DFT results

PBE+D3(BJ) run on PbTiCl6 [R3] finished: volume = 27.2 Å3/atom